orthorhombic TaZrMo2P4 [Amm2, orthorhombic]; HSE; ΔEf: -0.95 eV atom⁻¹
tetragonal Cs3AuI2 [I4/mmm, tetragonal]; HSE; a-axis length: 5.466 Å; unit cell dimension c: 23.10 Å; crystallographic density Dx: 4.088 g/cm³; ⟨dNN⟩: 3.814 Å